With r2SCAN meta-GGA, we obtain for the (001) surface of PrNiSi2 (Cmcm) (slab: large) an energy of sulfur adsorption with the regularized-restored SCAN (r²SCAN) functional of -2.15 eV.
With r2SCAN meta-GGA, we obtain for Cu4 In1 Sc1 (F-43m, #216) an energy of sulfur adsorption with the regularized-restored SCAN (r²SCAN) functional of -2.571 eV.